PbCdSc<sub>4</sub> (No. 187), +1% uniaxial strain along [1-100]; PET-MAD-S 1.6 (machine-learned potential); volume 23.2 Å³ per atom
monoclinic zinc tungstate, +1% biaxial strain in the (001) plane; MACE-MPA-0 (machine-learned potential); energy relative to the unstrained cell 1.385 meV/atom; mean in-plane stress, positive in tension 1.843 GPa
CuCa<sub>2</sub> (No. 62), +3.6% uniaxial strain along [100], other dimensions held; DFT-PBE; density of states within about 0.4 eV of the Fermi level 0.788 states/eV per atom
Sr<sub>3</sub>Si<sub>2</sub>As<sub>4</sub> (No. 15); DFT (LDA); hole mass (harmonic mean over directions) 0.347 m_e
ordered Ga<sub>0.25</sub>Al<sub>0.75</sub>N (No. 6), +0.75% biaxial strain in the (001) plane; SevenNet-0 (machine-learned potential); volume 11.0 Å³ per atom
ordered GaTe<sub>0.5</sub>Se<sub>0.5</sub> (No. 187), -3% uniaxial strain along [1-100]; PBE+D3(BJ); hole mass (harmonic mean over directions) 0.126 m_e; energy relative to the unstrained cell 5.717 meV/atom; uniaxial stress, positive in tension -2.261 GPa
ordered GaP<sub>0.5</sub>As<sub>0.5</sub> (No. 156), +4.5% biaxial strain in the (0001) plane; DFT-r2SCAN; volume 23.0 Å³ per atom
InAl4P5 (R3m), -3% uniaxial strain along [0001]; GFN1-xTB (tight binding); energy relative to the unstrained cell 7.210 meV/atom; uniaxial stress, positive in tension -3.417 GPa
PbF<sub>2</sub> (lead(II) fluoride) (No. 225), +4.5% shear strain between [110] and [001]; DFT-PBE; energy relative to the unstrained cell 2.280 meV/atom; shear stress 0.902 GPa
SnSi7C8 (P3m1); DFT-r2SCAN; mean electron mass 0.37 electron masses
ordered Ge<sub>1.5</sub>Si<sub>1.5</sub>N<sub>4</sub> (No. 6), -2.4% biaxial strain in the (100) plane; MACE-MPA-0 (machine-learned potential); volume 11.3 Å³ per atom
InB<sub>2</sub>N<sub>3</sub> (No. 156); PET-OMat-S (machine-learned potential); volume 8.9 Å³ per atom
AgCo (No. 38); MACE-MPA-0 (machine-learned potential); volume 14.7 Å³ per atom
Sn<sub>8</sub>AuPd (No. 21), +0.75% biaxial strain in the (001) plane; DFT-PBE; volume 25.6 Å³ per atom
WSiC<sub>2</sub> (No. 186), -3% biaxial strain in the (11-20) plane; DFT-PBE; calculated band gap 0.00 eV
Nb<sub>4</sub>TiC<sub>2</sub>N<sub>3</sub> (No. 166), at 2.5 GPa; DFT-r2SCAN; calculated band gap 0.00 eV
Zn2SSe (R-3m); WC; volume 17.1 Å³ per atom
WHfO<sub>5</sub> (No. 7), +1.5% shear strain between [010] and [100]; DFT-PBE; mean distance to the nearest neighbour 1.892 Å; shortest distance from W to its first shell of neighbours 1.790 Å; longest distance from W to its first shell of neighbours 2.107 Å
24R-SiC (R3m), -1.2% uniaxial strain along [1-100]; PET-OMAD-S+D3(BJ) (machine-learned potential); energy relative to the unstrained cell 1.991 meV/atom; uniaxial stress, positive in tension -5.294 GPa
MoWTa<sub>2</sub>S<sub>8</sub> (No. 25); r²SCAN+D3(BJ); energy of formation -1.13 eV per atom
WSnS3Se (P3m1), +2% biaxial strain in the (0001) plane; vdW-DF-cx; calculated band gap 0.00 eV
NbTaKNaO<sub>6</sub> (No. 146); r²SCAN+rVV10; energy of formation -2.86 eV per atom
GaIn<sub>2</sub>AlO<sub>6</sub> (No. 146), -3% biaxial strain in the (0001) plane; DFT-PBE; strain normal to the (0001) plane 2.582 %
CdTe (P63/mmc); PBE+D3 (remark: doubtful: it includes the strain energy of another functional's geometry); energy of formation -0.26 eV per atom [experiment: CdTe (zincblende, F-43m): formation enthalpy = -22.1 kcal/mol]
Ba2ZrSnO6 (P4/mmm), -1% uniaxial strain along [001]; DFT-PBE; hole mass (harmonic mean over directions) 1.188 m_e
SnGeSi<sub>2</sub>O<sub>8</sub> (No. 65); PBE+D3; energy relative to the Immm order -3.329 meV/atom
ordered W<sub>0.5</sub>Mo<sub>0.5</sub>Si<sub>2</sub> (No. 12); MACE-MPA-0 (machine-learned potential); volume 13.5 Å³ per atom
TiNb2N3 (C2/c); DFT-PBE; density 7.328 g/cm³; mean distance to the nearest neighbour 2.149 Å; lattice constant a 5.389 Å; lattice constant b 9.208 Å; lattice constant c 5.323 Å; β of the conventional cell 108.9 °
Ga<sub>5</sub>InN<sub>6</sub> (No. 8), +3% biaxial strain in the (001) plane; DFT-PBEsol; energy relative to the unstrained cell 18.96 meV/atom; mean in-plane stress, positive in tension 8.627 GPa
Co<sub>2</sub>LaKO<sub>6</sub> (No. 123); DFT-PBEsol; energy of formation -1.72 eV per atom
Y<sub>2</sub>NiMnO<sub>6</sub> (YNMO) (No. 187); DFT-PBE; energy of formation -2.42 eV per atom
half-Heusler BiPtDy; DFT-PBEsol; density of states within about 0.2 eV of the Fermi level 2.888 states/eV per atom; mean Fermi velocity 0.506 10⁵ m/s; spin polarisation near the Fermi level -93.70 %; largest spin moment on one atom 4.770 μB; shear modulus (Hill average) 38.32 GPa; Young's modulus (Hill average) 100.6 GPa